Computed values

MgLiCuSiSTe3 in #1 | DFT (LDA) | energy of formation -0.55 eV/atom